Calculated properties

According to rev-vdW-DF2//r²SCAN+rVV10, Mo(CO)6 adsorbed on a full inhibitor layer of butanoic acid (bound by nPrCOOH + OH* → C4H7O2* + H2O; 3.4 per nm²) on a-SiO<sub>2</sub> with a surface OH coverage of 4.1 per nm² (cell footprint 1.45 nm²) (remark: not checked against measurements; one patch of a glass that a learned potential made; the slab has a lower form) has a molecular adsorption energy, E(surface + molecule) − E(surface) − E(molecule) of -0.46 eV.